Computed values

[r²SCAN] Sr2YAg5S6 [C2/m]: theoretical band gap = 1.7 eV
[HSE06] AuZr3N [Cmcm]: theoretical band gap = 0.0 eV
[r²SCANh] ZnMnSi2O6 [P21/c]: theoretical band gap = 3.9 eV
[HSE06] Hf3SnO8 [P1]: theoretical band gap = 5.3 eV